Compound & System & Functional & Remark & Result \\
\hline
amorphous HfO$_{2}$ surface at a coverage of 6.7 OH per nm² & Si atom (in CH3Cl2Si; bonded to C and 2 Cl, and to O of the surface) of reacted SiMeCl3 (split into CH3Cl2Si (on O) and Cl (on Hf)), coverage 0.84 per nm² & r²SCAN ΔSCF on r²SCAN+rVV10 geometries & not checked against measurements; one small patch, and a learned potential made the glass; other products may be lower & core-level Si 2p3/2 binding-energy shift (relative to Si bonded to C and 3 Cl in gaseous SiMeCl3) -1.87 eV; initial-state part of the Si 2p3/2 shift (relative to Si bonded to C and 3 Cl in gaseous SiMeCl3) -0.96 eV; final-state (screening) part of the Si 2p3/2 shift (relative to Si bonded to C and 3 Cl in gaseous SiMeCl3) -0.91 eV \\
clean ($\bar{1}$11) face of ZrO$_{2}$ in the monoclinic phase & Si atom (bonded to 3 H and N; one of 2 alike) of intact adsorbed trisilylamine, coverage 0.75 per nm² & PBEsol ΔSCF on r²SCAN+rVV10 geometries & not checked against measurements; at best metastable, as a reacted form is lower & ΔE$_{B}$(Si 2p3/2) relative to gaseous SiH$_{3}$(NSi$_{2}$H$_{6}$) (reference Si bound to 3 H and N) -1.26 eV \\
amorphous Al$_{2}$O$_{3}$ surface at a coverage of 7.2 OH per nm² & Si atom (in a molecule with no bond to the surface; bonded to N and 3 C) of intact adsorbed SiMe3(NEt2), coverage 0.90 per nm² & PBEsol ΔSCF on r²SCAN+rVV10 geometries & not checked against measurements; one small patch, and a learned potential made the glass; the surface is metastable, as it has a lower form & core-level Si 2p3/2 binding-energy shift (relative to Si bonded to N and 3 C in gaseous SiMe3(NEt2)) -0.15 eV \\
clean (0001) surface of β-Si$_{3}$N$_{4}$ & Si atom (in F3Si; bonded to 3 F, and to N of the surface) of reacted SiF4 (split into F3Si (on N and Si) and F (on Si)), coverage 0.67 per nm² & r²SCAN ΔSCF on r²SCAN+rVV10 geometries & not checked against measurements; the surface is metastable, as it has a lower form; other products may be lower & Si 2p3/2 XPS peak shift in binding energy, referenced to Si with 4 bonded F neighbours in SiF$_{4}$ vapour -1.50 eV; initial-state part of BE(Si 2p3/2) − BE(2p3/2 of Si bonded to 4 F in SiF$_{4}$ gas) 0.61 eV; final-state contribution to the Si 2p3/2 core-level shift relative to Si bonded to 4 F in gas-phase SiF$_{4}$ -2.11 eV \\
hydroxylated anatase TiO$_{2}$(001) surface (4.7 terminal OH/nm²) & Si atom (bonded to 4 F, and to O of the surface) of intact adsorbed SiF4, coverage 0.78 per nm² & PBEsol ΔSCF on r²SCAN+rVV10 geometries & not checked against measurements; the real surface's full reconstruction is left out & Si 2p3/2 XPS peak shift in binding energy, referenced to Si with 4 bonded F neighbours in SiF$_{4}$ vapour -2.62 eV \\
α-quartz SiO$_{2}$(0001) surface at a geminal hydroxyl coverage of 9.7 nm⁻² & Si atom (bonded to 2 Cl, and to O of the surface) of intact adsorbed SiCl2, coverage 0.70 per nm² & r²SCAN ΔSCF on r²SCAN+rVV10 geometries & not checked against measurements & Si 2p3/2 XPS peak shift in binding energy, referenced to Si with 2 bonded Cl neighbours in SiCl$_{2}$ vapour -1.58 eV; initial-state part of BE(Si 2p3/2) − BE(2p3/2 of Si bonded to 2 Cl in SiCl$_{2}$ gas) -0.65 eV; final-state contribution to the Si 2p3/2 core-level shift relative to Si bonded to 2 Cl in gas-phase SiCl$_{2}$ -0.93 eV \\
Cu(111) (clean surface) & Si atom (bonded to 3 N and C) of intact adsorbed SiMe(NMe2)3, coverage 1.14 per nm² & PBEsol ΔSCF on r²SCAN+rVV10 geometries & not checked against measurements; the hole is probably overscreened in this small cell & core-level Si 2p3/2 binding-energy shift (relative to Si bonded to 3 N and C in gaseous SiMe(NMe2)3, after adding the adsorbate-free surface's work function) 0.83 eV \\
Ru(0001) (clean surface) & Si atom (bonded to 2 C and 2 Cl) of intact adsorbed SiMe2Cl2, coverage 0.99 per nm² & RPBE ΔSCF on r²SCAN+rVV10 geometries & not checked against measurements; at best metastable, as a reacted form is lower & core-level Si 2p3/2 binding-energy shift (relative to Si bonded to 2 C and 2 Cl in gaseous SiMe2Cl2, after adding the adsorbate-free surface's work function) -0.90 eV \\
Mo(110) (clean surface) & Si atom (in C2H6FSi; bonded to F and 2 C, and to 2 Mo of the surface) of reacted SiMe3F (split into C2H6FSi (on Mo) and CH3 (on Mo)), coverage 0.89 per nm² & PBEsol ΔSCF on r²SCAN+rVV10 geometries & not checked against measurements; other products may be lower & core-level Si 2p3/2 binding-energy shift (relative to Si bonded to F and 3 C in gaseous SiMe3F, after adding the adsorbate-free surface's work function) -1.66 eV \\
Ge(100)-(2×1) with two H atoms per dimer, one at each end & Si atom (in C4H12NSi; bonded to 2 H and N, and to Ge of the surface) of the adsorbed product of the step Ge-H* + SiH2(NEt2)2 → Ge-SiH2(NEt2)* + HNEt2, coverage 0.78 per nm² & r²SCAN ΔSCF on r²SCAN+rVV10 geometries & not checked against measurements; the product may have lower forms & core-electron binding-energy shift, Si 2p3/2, relative to Si bonded to 2 H and 2 N in SiH2(NEt2)2 gas -1.18 eV; initial-state part of the Si 2p3/2 shift (relative to Si bonded to 2 H and 2 N in gaseous SiH2(NEt2)2) 0.85 eV; final-state (screening) part of the Si 2p3/2 shift (relative to Si bonded to 2 H and 2 N in gaseous SiH2(NEt2)2) -2.03 eV \\
clean hexagonal La$_{2}$O$_{3}$(0001) & Si atom (in SiH3; bonded to 3 H, and to O of the surface) of reacted Si2H6 (split into SiH3 (on O) and SiH3 (on La)), coverage 0.83 per nm² & r²SCAN ΔSCF on r²SCAN+rVV10 geometries & not checked against measurements; other products may be lower; a little less sure, as it converged slowly & Si 2p3/2 core-level shift with respect to Si bound to 3 H and another Si in gaseous Si$_{2}$H$_{6}$ -0.75 eV; Si 2p3/2 BE shift due to final-state effects (ref. Si bound to 3 H and Si in Si$_{2}$H$_{6}$ vapour) -0.96 eV \\
Ir(111) surface with a 1/4 ML (2×2) oxygen overlayer in fcc hollow sites & Si atom (in C2H7NSi; bonded to H and N, and to O and Ir of the surface) of reacted SiH3(NMe2) (split into C2H7NSi (on Ir and O), H (on Ir) and OH (with O from the slab, with no bond to the surface)), coverage 0.98 per nm² & r²SCAN ΔSCF on r²SCAN+rVV10 geometries & not checked against measurements; other products may be lower & core-level Si 2p3/2 binding-energy shift (relative to Si bonded to 3 H and N in gaseous SiH3(NMe2), after adding the adsorbate-free surface's work function) -0.75 eV; initial-state part of the Si 2p3/2 shift (relative to Si bonded to 3 H and N in gaseous SiH3(NMe2), after adding the adsorbate-free surface's work function) 1.95 eV; final-state (screening) part of the Si 2p3/2 shift (relative to Si bonded to 3 H and N in gaseous SiH3(NMe2), after adding the adsorbate-free surface's work function) -2.70 eV \\